Simulation summary

Task: estimate the RPBE at r2SCAN's lattice result for the (Ga<sub>Si</sub> + Mg<sub>Si</sub>) complex in 4H-silicon carbide in P6<sub>3</sub>mc (4H polytype, charge 0, Cs symmetry, local vibrational mode: the highest of 3, mostly of atoms other than the defect's Mg, in a phonon gap) (remark: its lab check passed, but had no case like this).
Answer: harmonic wavenumber ν̃ 661 cm^-1

Task: estimate the r2SCAN+rVV10 result for the band of the skeletal bend at Si bonded to C, two O and Si (mixed with the motion of the slab's own bonds; the 3rd highest in wavenumber of 3 such; one mode per cell) at the reacting site after the step Si-H* + SiPh(OMe)3 → Si-SiPh(OMe)2* + MeOH on H-terminated Si(100)-(2×1) (one H per dimer atom) (cell covering 1.2 square nanometres) (remark: the product may have lower forms; less sure, as it couples to atoms that were held).
Answer: band position (harmonic approximation) 310 cm^-1 and harmonic frequency with H replaced by D 298 cm^-1

Task: estimate the DFT (PBEsol) result for the band of the Hf-O stretch of O bonded to Hf and three Mg (mixed with the Mg-O stretch of O bonded to Hf and three Mg; one mode per cell) at the reacting site after the step O-H* + Hf(NMe2)4 → O-Hf(NMe2)3* + HNMe2 on MgO(111) covered with bridging OH at 13.1 per square nanometre (cell covering 0.9 square nanometres) (remark: such values missed their lab check in r2SCAN+rVV10; the product may have lower forms).
Answer: band position (harmonic approximation) 659 cm^-1

Task: estimate the r2SCAN+rVV10 result for the band of the bend of SiH bonded to three Ir (the lower in wavenumber of 2 such; one mode per cell) at the reacting site after the step SiH3* → SiH2* + H* (earlier: SiH4 dissociates at its bond to H) on clean (111) surface of iridium (cell covering 1.0 square nanometres) (remark: such values missed their lab check in r2SCAN+rVV10; one H had left the Si atom beforehand, which the equation doesn't show; the product may have lower forms).
Answer: band position (harmonic approximation) 551 cm^-1 and harmonic frequency with H replaced by D 402 cm^-1

Task: estimate the r2SCAN+rVV10 result for the band of the in-plane vibration of H bonded to three Rh (the higher in wavenumber of 2 such; one mode per cell) at the reacting site before the step F* + H* → HF (earlier: HF dissociates at a bond to H) on clean (111) surface of rhodium (cell covering 1.0 square nanometres) (remark: such values missed their lab check in r2SCAN+rVV10).
Answer: band position (harmonic approximation) 799 cm^-1 and harmonic frequency with H replaced by D 565 cm^-1

Q: What does rev-vdW-DF2 give for the band of the C-O stretch of O bonded to C and two Mo (the 3rd highest in wavenumber of 3 such; one mode per cell) at the reacting site after the step Ru(dmbd)(CO)3 → Ru(dmbd)(CO)2* + CO* (dmbd = 2,3-dimethylbutadiene) on clean (110) surface of molybdenum (cell covering 1.1 square nanometres) (remark: such values missed their lab check in r2SCAN+rVV10; the product may have lower forms)?
A: The band position (harmonic approximation) is 1077 cm^-1.

Task: estimate the DFT (PBEsol) result for the band of the bend of OH bonded to Ga and In (the highest in wavenumber of 3 such; one mode per cell) at the reacting site before the step O-H* + AlMe3 → O-AlMe2* + CH4 on a-InGaZnO<sub>4</sub> terminated by OH at an areal density of 6.9 nm⁻² (cell covering 1.2 square nanometres) (remark: such values missed their lab check in r2SCAN+rVV10; one small patch, and a learned potential made the glass).
Answer: band position (harmonic approximation) 1073 cm^-1

Q: What does r2SCAN+rVV10 give for the band of the S-H stretch of weakly hydrogen-bonded SH2 bonded to Zn (the higher in wavenumber of 2 such; one mode per cell) at the reacting site before the step S-H* + MoO2Cl2 → S-MoO2Cl* + HCl on one-third dissociated H<sub>2</sub>S monolayer on zinc-blende ZnS(110) (one molecule per surface Zn, fragments SH and H) (cell covering 1.2 square nanometres)?
A: The band position (harmonic approximation) is 2390 cm^-1 and the harmonic frequency with H replaced by D is 1717 cm^-1.